{"compound": "monoclinic Cs3SrTlSn3", "space_group": "No. 11", "method": "DFT (r2SCAN)", "density [g/cc]": 4.65, "atomisation energy per atom [eV atom⁻¹]": 2.36}
{"compound": "orthorhombic GeV5O12", "space_group": "No. 65", "method": "DFT (r2SCAN)", "density [g/cc]": 4.95, "energy above the lowest-energy combination of other phases [meV/atom]": 21, "atomisation energy per atom [eV atom⁻¹]": 5.89, "electronic density of states at the Fermi level N(EF) [per eV per atom]": 0.38}